Relaxed structures from a DFT study of Ti substituting for Mo at the coincidence interface of tetragonal MoSi2(110) with Ti-terminated TiN(111)

They can include metastable forms and reference structures, such as a clean host or a free molecule. Learned potentials proposed many of the starting structures, and made any amorphous part.

A periodic cell (Mo23N27Si48Ti37), relaxed in r2SCAN with the first 30 atoms held:
135
Lattice="9.0347 0 0 4.4959 7.8367 0 1.122 0.6498 23.1592" pbc="T T T"
N 4.575 0.824 18.735
N 7.619 0.826 18.731
N 10.599 6.022 18.735
N 1.582 0.815 18.808
N 3.077 3.427 18.798
N 6.093 3.426 18.796
N 9.101 3.43 18.808
N 4.576 6.045 18.796
N 7.597 6.046 18.795
Ti 10.593 7.781 19.708
Ti 4.598 2.538 19.904
Ti 7.581 2.529 19.942
Ti 9.111 5.201 19.949
Ti 12.098 5.189 19.904
Ti 7.618 7.779 19.949
Ti 13.574 7.781 19.942
Ti 10.602 2.553 20.034
Ti 6.102 5.18 20.008
Si 3.794 1.314 22.154
Si 8.425 1.292 22.162
Si 6.063 2.586 22.18
Si 10.635 5.101 22.154
Si 12.868 6.437 22.18
Si 8.304 6.455 22.191
Mo 10.596 7.782 22.228
Mo 3.839 3.869 22.322
Mo 8.341 3.868 22.303
Mo 6.079 7.775 22.303
Si 10.629 2.568 22.502
Si 6.068 5.16 22.481
Mo 3.845 1.249 1.34
Si 6.102 2.561 1.349
Si 8.348 3.868 1.348
Mo 10.604 5.178 1.34
Si 3.831 6.482 1.349
Si 8.358 6.486 1.301
Si 6.082 7.781 1.348
Si 10.59 7.779 1.295
Mo 8.345 1.246 1.383
Si 1.606 2.576 1.418
Si 3.815 3.855 1.411
Mo 6.106 5.182 1.38
Si 2.733 0.603 3.618
Si 7.233 0.602 3.626
Si 4.959 1.894 3.617
Si 9.472 1.898 3.631
Mo 2.71 3.215 3.631
Mo 7.225 3.213 3.626
Si 4.983 4.532 3.643
Si 9.49 4.535 3.618
Si 7.212 5.822 3.637
Si 11.718 5.823 3.616
Mo 4.955 7.133 3.627
Mo 9.471 7.131 3.611
Mo 3.842 1.255 5.879
Mo 8.358 1.253 5.879
Si 6.107 2.575 5.898
Si 10.631 2.57 5.882
Si 3.838 3.868 5.895
Si 8.335 3.866 5.896
Mo 6.092 5.174 5.896
Mo 10.608 5.172 5.879
Si 8.348 6.48 5.886
Si 12.88 6.48 5.898
Si 6.074 7.77 5.896
Si 10.58 7.773 5.872
Si 7.251 0.612 8.104
Si 9.465 1.894 8.1
Mo 2.719 3.22 8.12
Mo 9.461 7.125 8.119
Si 2.72 0.597 8.161
Si 4.964 1.91 8.159
Mo 7.224 3.215 8.169
Si 4.981 4.53 8.246
Si 9.479 4.527 8.161
Si 7.197 5.814 8.242
Si 11.734 5.82 8.159
Mo 4.957 7.13 8.169
Si 10.607 2.556 10.169
Si 10.609 7.79 10.181
Mo 8.349 1.248 10.35
Mo 3.85 1.248 10.364
Mo 10.606 5.182 10.364
Si 6.13 2.512 10.492
Si 3.788 3.839 10.496
Si 8.412 3.79 10.522
Ti 6.092 5.173 10.484
Si 8.367 6.492 10.465
Si 12.837 6.531 10.492
Si 6.046 7.874 10.521
Ti 10.618 2.562 12.639
Ti 4.608 2.587 12.727
Ti 9.064 5.171 12.717
Ti 12.144 5.174 12.727
Ti 7.568 7.753 12.717
Ti 10.586 7.776 12.655
Ti 7.592 2.579 12.767
Ti 13.623 7.767 12.767
Ti 6.089 5.172 13.002
N 3.078 1.69 13.867
N 6.094 1.693 13.869
N 9.114 1.691 13.878
N 4.567 4.29 13.947
N 7.614 4.293 13.947
N 10.605 4.293 13.867
N 6.085 6.933 13.947
N 9.086 6.908 13.864
N 12.108 6.908 13.869
Ti 4.6 0.816 15.034
Ti 10.604 6.048 15.034
Ti 1.58 0.817 15.091
Ti 7.59 0.809 15.053
Ti 3.084 3.432 15.078
Ti 6.087 3.406 15.142
Ti 9.103 3.429 15.09
Ti 4.555 6.049 15.143
Ti 7.612 6.054 15.138
N 4.567 2.556 16.336
N 7.62 2.558 16.339
N 10.611 2.558 16.338
N 9.108 5.156 16.337
N 12.097 5.154 16.336
N 7.577 7.799 16.337
N 10.591 7.78 16.297
N 13.618 7.801 16.339
N 6.09 5.173 16.381
Ti 6.101 1.705 17.537
Ti 9.076 6.902 17.537
Ti 12.122 6.908 17.537
Ti 3.087 1.688 17.576
Ti 9.103 1.685 17.588
Ti 4.591 4.305 17.621
Ti 7.589 4.3 17.635
Ti 10.608 4.303 17.576
Ti 6.08 6.908 17.635

A periodic cell (Mo23N27Si48Ti37), relaxed in r2SCAN with the first 30 atoms held:
135
Lattice="9.0347 0 0 4.4959 7.8367 0 1.122 0.6498 23.1592" pbc="T T T"
N 4.575 0.824 18.735
N 7.619 0.826 18.731
N 10.599 6.022 18.735
N 1.582 0.815 18.808
N 3.077 3.427 18.798
N 6.093 3.426 18.796
N 9.101 3.43 18.808
N 4.576 6.045 18.796
N 7.597 6.046 18.795
Ti 10.593 7.781 19.708
Ti 4.598 2.538 19.904
Ti 7.581 2.529 19.942
Ti 9.111 5.201 19.949
Ti 12.098 5.189 19.904
Ti 7.618 7.779 19.949
Ti 13.574 7.781 19.942
Ti 10.602 2.553 20.034
Ti 6.102 5.18 20.008
Si 3.794 1.314 22.154
Si 8.425 1.292 22.162
Si 6.063 2.586 22.18
Si 10.635 5.101 22.154
Si 12.868 6.437 22.18
Si 8.304 6.455 22.191
Mo 10.596 7.782 22.228
Mo 3.839 3.869 22.322
Mo 8.341 3.868 22.303
Mo 6.079 7.775 22.303
Si 10.629 2.568 22.502
Si 6.068 5.16 22.481
Mo 3.846 1.248 1.339
Si 6.102 2.56 1.349
Si 8.349 3.867 1.348
Mo 10.605 5.176 1.339
Si 3.831 6.481 1.349
Si 8.358 6.485 1.3
Si 6.083 7.78 1.348
Si 10.591 7.777 1.294
Mo 8.344 1.246 1.382
Si 1.607 2.574 1.417
Si 3.816 3.854 1.41
Mo 6.107 5.18 1.379
Si 2.733 0.599 3.623
Si 7.234 0.598 3.624
Si 4.961 1.891 3.616
Si 9.474 1.895 3.63
Mo 2.712 3.211 3.629
Mo 7.226 3.212 3.63
Si 4.983 4.531 3.641
Si 9.492 4.531 3.618
Si 7.212 5.822 3.634
Si 11.721 5.821 3.621
Mo 4.957 7.129 3.62
Mo 9.473 7.128 3.61
Mo 3.848 1.25 5.877
Mo 8.359 1.251 5.868
Si 6.108 2.568 5.902
Si 10.632 2.567 5.881
Si 3.839 3.858 5.888
Si 8.341 3.862 5.901
Mo 6.093 5.172 5.894
Mo 10.609 5.164 5.877
Si 8.356 6.474 5.877
Si 12.883 6.482 5.901
Si 6.07 7.767 5.9
Si 10.582 7.77 5.871
Si 7.264 0.596 8.099
Si 9.47 1.874 8.093
Mo 2.729 3.211 8.131
Mo 9.464 7.112 8.131
Si 2.71 0.581 8.157
Si 4.97 1.895 8.162
Mo 7.23 3.206 8.171
Si 4.974 4.523 8.223
Si 9.489 4.514 8.163
Si 7.208 5.815 8.216
Si 11.755 5.822 8.16
Ti 4.965 7.118 8.226
Si 10.601 2.538 10.165
Si 10.623 7.783 10.182
Mo 3.861 1.238 10.375
Mo 8.355 1.235 10.363
Mo 6.111 5.139 10.449
Mo 10.608 5.164 10.376
Si 6.125 2.513 10.481
Si 3.769 3.812 10.511
Si 8.411 3.795 10.507
Si 8.389 6.487 10.479
Si 12.871 6.496 10.543
Si 6.059 7.833 10.567
Ti 10.622 2.561 12.634
Ti 4.606 2.578 12.73
Ti 9.072 5.17 12.722
Ti 12.144 5.168 12.738
Ti 7.578 7.754 12.732
Ti 10.592 7.771 12.656
Ti 7.592 2.577 12.759
Ti 13.614 7.778 12.794
Ti 6.086 5.18 12.964
N 3.085 1.686 13.869
N 6.095 1.69 13.875
N 9.11 1.695 13.883
N 4.569 4.291 13.941
N 7.61 4.293 13.937
N 10.604 4.299 13.867
N 6.085 6.936 13.945
N 9.093 6.905 13.875
N 12.104 6.906 13.887
Ti 4.599 0.815 15.04
Ti 10.603 6.046 15.043
Ti 1.582 0.818 15.101
Ti 7.592 0.814 15.061
Ti 3.085 3.429 15.083
Ti 6.086 3.414 15.129
Ti 9.101 3.426 15.093
Ti 4.563 6.047 15.137
Ti 7.607 6.053 15.132
N 4.57 2.558 16.336
N 7.617 2.56 16.339
N 10.611 2.56 16.339
N 9.105 5.156 16.337
N 12.1 5.154 16.337
N 7.577 7.797 16.338
N 10.592 7.78 16.298
N 13.618 7.8 16.342
N 6.091 5.173 16.377
Ti 6.1 1.705 17.54
Ti 9.076 6.902 17.541
Ti 12.121 6.907 17.542
Ti 3.086 1.689 17.579
Ti 9.105 1.686 17.591
Ti 4.591 4.305 17.619
Ti 7.589 4.3 17.632
Ti 10.608 4.301 17.578
Ti 6.08 6.908 17.634

A periodic cell (Mo23N27Si48Ti37), relaxed in r2SCAN with the first 30 atoms held:
135
Lattice="9.0347 0 0 4.4959 7.8367 0 1.122 0.6498 23.1592" pbc="T T T"
N 4.575 0.824 18.735
N 7.619 0.826 18.731
N 10.599 6.022 18.735
N 1.582 0.815 18.808
N 3.077 3.427 18.798
N 6.093 3.426 18.796
N 9.101 3.43 18.808
N 4.576 6.045 18.796
N 7.597 6.046 18.795
Ti 10.593 7.781 19.708
Ti 4.598 2.538 19.904
Ti 7.581 2.529 19.942
Ti 9.111 5.201 19.949
Ti 12.098 5.189 19.904
Ti 7.618 7.779 19.949
Ti 13.574 7.781 19.942
Ti 10.602 2.553 20.034
Ti 6.102 5.18 20.008
Si 3.794 1.314 22.154
Si 8.425 1.292 22.162
Si 6.063 2.586 22.18
Si 10.635 5.101 22.154
Si 12.868 6.437 22.18
Si 8.304 6.455 22.191
Mo 10.596 7.782 22.228
Mo 3.839 3.869 22.322
Mo 8.341 3.868 22.303
Mo 6.079 7.775 22.303
Si 10.629 2.568 22.502
Si 6.068 5.16 22.481
Mo 3.845 1.249 1.34
Si 8.348 3.868 1.35
Mo 10.604 5.178 1.341
Si 8.357 6.486 1.301
Si 6.082 7.781 1.35
Si 10.59 7.779 1.295
Mo 8.344 1.246 1.381
Si 1.606 2.576 1.418
Si 6.102 2.562 1.351
Si 3.815 3.855 1.411
Mo 6.106 5.183 1.379
Si 3.831 6.483 1.351
Si 2.732 0.603 3.619
Si 7.233 0.602 3.627
Si 4.959 1.895 3.617
Si 9.47 1.899 3.632
Mo 2.71 3.214 3.633
Mo 7.225 3.213 3.626
Si 4.983 4.533 3.643
Si 9.49 4.535 3.622
Si 7.211 5.822 3.637
Si 11.717 5.824 3.62
Mo 4.955 7.133 3.626
Mo 9.47 7.132 3.614
Mo 3.842 1.256 5.886
Mo 8.357 1.254 5.875
Si 6.107 2.576 5.9
Si 10.629 2.572 5.883
Si 3.834 3.87 5.891
Si 8.337 3.867 5.905
Mo 6.091 5.175 5.893
Mo 10.608 5.173 5.883
Si 8.351 6.48 5.881
Si 12.877 6.481 5.907
Si 6.073 7.771 5.899
Si 10.58 7.772 5.873
Si 7.252 0.615 8.099
Si 9.461 1.892 8.094
Mo 2.726 3.225 8.131
Mo 9.453 7.12 8.134
Si 2.713 0.6 8.166
Si 4.969 1.909 8.164
Mo 7.215 3.215 8.159
Si 4.973 4.528 8.222
Si 9.482 4.518 8.186
Si 7.204 5.819 8.217
Si 11.731 5.83 8.186
Mo 4.965 7.132 8.158
Si 10.596 2.545 10.168
Si 10.614 7.806 10.181
Mo 3.846 1.25 10.366
Mo 8.349 1.249 10.35
Mo 6.09 5.172 10.447
Ti 10.606 5.186 10.413
Si 6.126 2.536 10.487
Si 3.766 3.823 10.516
Si 8.416 3.804 10.52
Si 8.375 6.502 10.489
Si 12.836 6.517 10.496
Si 6.048 7.854 10.514
Ti 10.616 2.559 12.642
Ti 4.612 2.587 12.731
Ti 9.053 5.184 12.713
Ti 12.153 5.168 12.723
Ti 7.569 7.759 12.722
Ti 10.591 7.767 12.658
Ti 7.587 2.581 12.766
Ti 13.625 7.768 12.765
Ti 6.089 5.17 12.971
N 3.087 1.687 13.867
N 6.094 1.684 13.869
N 9.109 1.69 13.877
N 4.57 4.291 13.948
N 7.61 4.295 13.946
N 10.605 4.296 13.862
N 6.085 6.928 13.94
N 9.088 6.913 13.872
N 12.107 6.91 13.876
Ti 4.6 0.815 15.042
Ti 10.603 6.042 15.035
Ti 1.579 0.816 15.092
Ti 7.596 0.814 15.056
Ti 3.084 3.432 15.08
Ti 6.086 3.407 15.138
Ti 9.103 3.431 15.089
Ti 4.557 6.046 15.132
Ti 7.612 6.054 15.132
N 4.568 2.559 16.337
N 7.62 2.56 16.339
N 10.61 2.558 16.337
N 9.107 5.157 16.337
N 12.099 5.155 16.336
N 7.577 7.798 16.337
N 10.594 7.78 16.297
N 13.619 7.799 16.339
N 6.091 5.173 16.378
Ti 6.1 1.705 17.54
Ti 9.076 6.901 17.541
Ti 12.121 6.908 17.539
Ti 3.089 1.687 17.578
Ti 9.102 1.685 17.589
Ti 4.591 4.305 17.619
Ti 7.59 4.299 17.633
Ti 10.609 4.303 17.576
Ti 6.079 6.908 17.634

A periodic cell (Mo23N27Si48Ti37), relaxed in r2SCAN with the first 30 atoms held:
135
Lattice="9.0347 0 0 4.4959 7.8367 0 1.122 0.6498 23.1592" pbc="T T T"
N 4.575 0.824 18.735
N 7.619 0.826 18.731
N 10.599 6.022 18.735
N 1.582 0.815 18.808
N 3.077 3.427 18.798
N 6.093 3.426 18.796
N 9.101 3.43 18.808
N 4.576 6.045 18.796
N 7.597 6.046 18.795
Ti 10.593 7.781 19.708
Ti 4.598 2.538 19.904
Ti 7.581 2.529 19.942
Ti 9.111 5.201 19.949
Ti 12.098 5.189 19.904
Ti 7.618 7.779 19.949
Ti 13.574 7.781 19.942
Ti 10.602 2.553 20.034
Ti 6.102 5.18 20.008
Si 3.794 1.314 22.154
Si 8.425 1.292 22.162
Si 6.063 2.586 22.18
Si 10.635 5.101 22.154
Si 12.868 6.437 22.18
Si 8.304 6.455 22.191
Mo 10.596 7.782 22.228
Mo 3.839 3.869 22.322
Mo 8.341 3.868 22.303
Mo 6.079 7.775 22.303
Si 10.629 2.568 22.502
Si 6.068 5.16 22.481
Mo 3.844 1.249 1.34
Si 6.101 2.561 1.35
Si 8.347 3.868 1.349
Mo 10.604 5.178 1.34
Si 3.83 6.482 1.35
Si 8.357 6.486 1.301
Si 6.081 7.781 1.349
Si 10.59 7.779 1.295
Mo 8.344 1.246 1.382
Si 1.605 2.576 1.418
Si 3.814 3.855 1.411
Mo 6.106 5.182 1.379
Si 2.731 0.603 3.618
Si 7.231 0.602 3.629
Si 4.957 1.893 3.616
Si 9.469 1.898 3.634
Mo 2.708 3.214 3.632
Mo 7.223 3.214 3.626
Si 4.982 4.531 3.642
Si 9.489 4.534 3.618
Si 7.209 5.822 3.636
Si 11.716 5.823 3.616
Mo 4.954 7.131 3.626
Mo 9.469 7.131 3.612
Mo 3.839 1.255 5.881
Mo 8.355 1.253 5.874
Si 6.107 2.571 5.898
Si 10.627 2.568 5.891
Si 3.832 3.866 5.89
Si 8.334 3.863 5.896
Mo 6.089 5.173 5.901
Mo 10.606 5.171 5.881
Si 8.349 6.482 5.879
Si 12.875 6.483 5.898
Si 6.069 7.772 5.896
Si 10.579 7.773 5.881
Si 7.252 0.614 8.122
Si 9.456 1.89 8.117
Mo 2.724 3.224 8.125
Mo 9.448 7.119 8.124
Si 2.716 0.603 8.163
Si 4.963 1.903 8.163
Mo 7.222 3.213 8.168
Si 4.965 4.523 8.226
Si 9.481 4.522 8.163
Si 7.206 5.82 8.219
Si 11.727 5.823 8.163
Mo 4.953 7.131 8.168
Si 10.581 2.542 10.168
Si 10.62 7.798 10.18
Mo 3.845 1.248 10.372
Ti 8.345 1.247 10.405
Mo 6.087 5.173 10.439
Mo 10.603 5.18 10.372
Si 6.121 2.541 10.498
Si 3.753 3.82 10.516
Si 8.389 3.806 10.518
Si 8.383 6.502 10.485
Si 12.856 6.511 10.498
Si 6.048 7.85 10.518
Ti 4.598 2.585 12.733
Ti 10.631 2.57 12.651
Ti 9.064 5.18 12.725
Ti 12.137 5.166 12.733
Ti 7.576 7.75 12.724
Ti 10.585 7.776 12.663
Ti 7.59 2.577 12.755
Ti 13.62 7.767 12.754
Ti 6.091 5.174 12.967
N 3.087 1.686 13.87
N 6.091 1.69 13.875
N 9.117 1.694 13.876
N 4.572 4.294 13.943
N 7.611 4.291 13.941
N 10.606 4.303 13.87
N 6.082 6.931 13.941
N 9.091 6.911 13.872
N 12.104 6.908 13.875
Ti 4.597 0.816 15.046
Ti 7.599 0.814 15.047
Ti 10.602 6.046 15.047
Ti 1.581 0.816 15.092
Ti 3.083 3.432 15.084
Ti 6.09 3.411 15.13
Ti 9.102 3.431 15.092
Ti 4.562 6.05 15.13
Ti 7.611 6.054 15.134
N 4.572 2.559 16.336
N 7.618 2.559 16.338
N 10.611 2.558 16.337
N 9.107 5.155 16.339
N 12.101 5.156 16.336
N 7.575 7.799 16.339
N 10.594 7.782 16.298
N 13.618 7.799 16.338
N 6.09 5.173 16.376
Ti 6.101 1.704 17.54
Ti 9.075 6.901 17.541
Ti 12.121 6.909 17.54
Ti 3.088 1.688 17.579
Ti 9.102 1.684 17.587
Ti 4.59 4.304 17.62
Ti 7.59 4.3 17.633
Ti 10.609 4.302 17.579
Ti 6.08 6.908 17.633

A periodic cell (Mo23N27Si48Ti37), relaxed in r2SCAN with the first 30 atoms held:
135
Lattice="9.0347 0 0 4.4959 7.8367 0 1.122 0.6498 23.1592" pbc="T T T"
N 4.575 0.824 18.735
N 7.619 0.826 18.731
N 10.599 6.022 18.735
N 1.582 0.815 18.808
N 3.077 3.427 18.798
N 6.093 3.426 18.796
N 9.101 3.43 18.808
N 4.576 6.045 18.796
N 7.597 6.046 18.795
Ti 10.593 7.781 19.708
Ti 4.598 2.538 19.904
Ti 7.581 2.529 19.942
Ti 9.111 5.201 19.949
Ti 12.098 5.189 19.904
Ti 7.618 7.779 19.949
Ti 13.574 7.781 19.942
Ti 10.602 2.553 20.034
Ti 6.102 5.18 20.008
Si 3.794 1.314 22.154
Si 8.425 1.292 22.162
Si 6.063 2.586 22.18
Si 10.635 5.101 22.154
Si 12.868 6.437 22.18
Si 8.304 6.455 22.191
Mo 10.596 7.782 22.228
Mo 3.839 3.869 22.322
Mo 8.341 3.868 22.303
Mo 6.079 7.775 22.303
Si 10.629 2.568 22.502
Si 6.068 5.16 22.481
Mo 3.846 1.248 1.339
Si 8.348 3.868 1.349
Mo 10.604 5.179 1.339
Si 8.357 6.486 1.301
Si 6.082 7.781 1.35
Si 10.591 7.779 1.296
Mo 8.344 1.246 1.38
Si 1.605 2.576 1.42
Si 6.101 2.562 1.351
Si 3.816 3.856 1.411
Mo 6.107 5.183 1.378
Si 3.831 6.482 1.351
Si 2.731 0.604 3.618
Si 7.234 0.603 3.628
Si 4.96 1.897 3.618
Si 9.473 1.9 3.639
Mo 2.71 3.215 3.626
Mo 7.225 3.214 3.622
Si 9.49 4.533 3.618
Si 7.211 5.822 3.637
Si 11.721 5.822 3.618
Mo 4.955 7.132 3.622
Mo 9.472 7.131 3.615
Si 4.98 4.53 3.652
Mo 3.845 1.251 5.877
Mo 8.354 1.252 5.871
Si 6.11 2.573 5.901
Si 10.629 2.569 5.885
Si 3.831 3.864 5.911
Si 8.334 3.868 5.897
Mo 6.096 5.177 5.889
Mo 10.606 5.177 5.877
Si 8.349 6.481 5.884
Si 12.88 6.484 5.901
Si 6.075 7.768 5.897
Si 10.586 7.776 5.878
Si 7.26 0.618 8.106
Si 9.493 1.911 8.093
Ti 2.732 3.227 8.136
Mo 9.456 7.122 8.135
Si 2.716 0.61 8.163
Si 4.966 1.914 8.166
Mo 7.228 3.22 8.177
Si 4.954 4.515 8.222
Si 9.489 4.517 8.163
Si 7.204 5.818 8.212
Si 11.739 5.819 8.166
Mo 4.962 7.131 8.177
Si 10.607 2.556 10.16
Si 10.62 7.797 10.186
Mo 3.849 1.247 10.376
Mo 8.345 1.246 10.365
Mo 10.604 5.182 10.375
Si 6.126 2.533 10.493
Si 3.757 3.822 10.518
Si 8.399 3.802 10.521
Mo 6.095 5.175 10.454
Si 8.373 6.495 10.474
Si 12.853 6.517 10.493
Si 6.05 7.858 10.521
Ti 10.614 2.56 12.636
Ti 4.605 2.586 12.731
Ti 9.067 5.176 12.722
Ti 12.142 5.172 12.731
Ti 7.574 7.753 12.722
Ti 10.585 7.777 12.662
Ti 7.59 2.578 12.769
Ti 13.621 7.766 12.769
Ti 6.09 5.173 12.969
N 3.084 1.687 13.867
N 6.095 1.69 13.876
N 9.11 1.69 13.876
N 4.568 4.291 13.941
N 7.612 4.295 13.942
N 10.605 4.3 13.866
N 6.085 6.93 13.942
N 9.088 6.909 13.874
N 12.106 6.91 13.877
Ti 4.599 0.816 15.041
Ti 10.603 6.047 15.041
Ti 1.579 0.817 15.093
Ti 7.597 0.813 15.054
Ti 3.084 3.432 15.082
Ti 6.085 3.411 15.134
Ti 9.103 3.429 15.093
Ti 4.559 6.046 15.134
Ti 7.612 6.054 15.133
N 4.569 2.558 16.336
N 7.619 2.559 16.339
N 10.611 2.558 16.337
N 9.107 5.156 16.337
N 12.1 5.154 16.336
N 7.577 7.798 16.337
N 10.593 7.781 16.297
N 13.618 7.799 16.339
N 6.091 5.173 16.377
Ti 6.101 1.704 17.541
Ti 9.075 6.901 17.542
Ti 12.122 6.908 17.54
Ti 3.087 1.688 17.577
Ti 9.104 1.685 17.59
Ti 4.591 4.305 17.62
Ti 7.589 4.3 17.633
Ti 10.608 4.302 17.577
Ti 6.079 6.907 17.632

A periodic cell (Mo23N27Si48Ti37), relaxed in r2SCAN with the first 30 atoms held:
135
Lattice="9.0347 0 0 4.4959 7.8367 0 1.122 0.6498 23.1592" pbc="T T T"
N 4.575 0.824 18.735
N 7.619 0.826 18.731
N 10.599 6.022 18.735
N 1.582 0.815 18.808
N 3.077 3.427 18.798
N 6.093 3.426 18.796
N 9.101 3.43 18.808
N 4.576 6.045 18.796
N 7.597 6.046 18.795
Ti 10.593 7.781 19.708
Ti 4.598 2.538 19.904
Ti 7.581 2.529 19.942
Ti 9.111 5.201 19.949
Ti 12.098 5.189 19.904
Ti 7.618 7.779 19.949
Ti 13.574 7.781 19.942
Ti 10.602 2.553 20.034
Ti 6.102 5.18 20.008
Si 3.794 1.314 22.154
Si 8.425 1.292 22.162
Si 6.063 2.586 22.18
Si 10.635 5.101 22.154
Si 12.868 6.437 22.18
Si 8.304 6.455 22.191
Mo 10.596 7.782 22.228
Mo 3.839 3.869 22.322
Mo 8.341 3.868 22.303
Mo 6.079 7.775 22.303
Si 10.629 2.568 22.502
Si 6.068 5.16 22.481
Mo 3.844 1.25 1.339
Si 8.348 3.868 1.35
Mo 10.605 5.176 1.339
Si 8.356 6.485 1.302
Si 10.59 7.779 1.297
Mo 8.344 1.246 1.38
Si 1.605 2.575 1.419
Si 6.101 2.561 1.351
Si 3.815 3.855 1.411
Mo 6.106 5.182 1.378
Si 3.83 6.482 1.351
Si 6.082 7.78 1.35
Si 2.731 0.599 3.62
Si 7.23 0.6 3.633
Si 4.96 1.892 3.616
Si 9.47 1.897 3.634
Mo 2.708 3.214 3.634
Mo 7.224 3.212 3.622
Si 4.982 4.531 3.644
Si 9.486 4.535 3.62
Si 7.213 5.823 3.645
Si 11.717 5.824 3.616
Mo 4.954 7.131 3.622
Mo 9.47 7.13 3.605
Mo 3.839 1.258 5.877
Mo 8.359 1.254 5.871
Si 6.105 2.576 5.899
Si 10.624 2.566 5.888
Si 3.836 3.867 5.894
Si 8.334 3.861 5.899
Mo 6.087 5.171 5.889
Mo 10.609 5.167 5.877
Si 8.354 6.484 5.901
Si 12.88 6.478 5.899
Si 6.07 7.771 5.899
Si 10.579 7.772 5.875
Si 7.221 0.595 8.1
Si 9.453 1.887 8.1
Mo 2.723 3.222 8.133
Ti 9.447 7.116 8.138
Si 2.717 0.592 8.166
Si 4.967 1.896 8.163
Mo 7.218 3.214 8.177
Si 4.973 4.526 8.219
Si 9.473 4.526 8.167
Si 7.223 5.829 8.217
Si 11.724 5.829 8.163
Mo 4.952 7.125 8.176
Si 10.591 2.547 10.17
Si 10.603 7.787 10.179
Mo 8.35 1.249 10.364
Mo 3.847 1.25 10.375
Mo 10.607 5.179 10.375
Si 6.122 2.53 10.494
Si 3.772 3.83 10.503
Si 8.395 3.802 10.518
Mo 6.084 5.169 10.456
Si 8.384 6.502 10.485
Si 12.849 6.516 10.495
Si 6.048 7.853 10.518
Ti 10.617 2.562 12.642
Ti 4.602 2.587 12.73
Ti 9.062 5.178 12.721
Ti 12.141 5.169 12.73
Ti 7.573 7.748 12.721
Ti 10.59 7.78 12.658
Ti 7.591 2.578 12.77
Ti 13.62 7.767 12.77
Ti 6.085 5.171 12.97
N 3.084 1.687 13.865
N 6.092 1.691 13.875
N 9.111 1.69 13.879
N 4.567 4.29 13.944
N 7.61 4.293 13.941
N 10.606 4.3 13.865
N 6.083 6.929 13.941
N 9.089 6.909 13.873
N 12.105 6.908 13.876
Ti 4.597 0.815 15.038
Ti 10.601 6.046 15.039
Ti 1.581 0.815 15.094
Ti 7.597 0.813 15.055
Ti 3.083 3.432 15.085
Ti 6.085 3.409 15.133
Ti 9.101 3.43 15.094
Ti 4.557 6.046 15.133
Ti 7.607 6.052 15.132
N 4.568 2.558 16.337
N 7.618 2.559 16.339
N 10.61 2.558 16.337
N 9.106 5.156 16.337
N 12.099 5.154 16.337
N 7.576 7.797 16.337
N 10.592 7.78 16.297
N 13.618 7.799 16.339
N 6.09 5.173 16.378
Ti 6.099 1.704 17.539
Ti 9.074 6.901 17.54
Ti 12.121 6.907 17.539
Ti 3.087 1.688 17.578
Ti 9.103 1.685 17.589
Ti 4.591 4.305 17.619
Ti 7.589 4.299 17.633
Ti 10.608 4.302 17.578
Ti 6.079 6.908 17.633
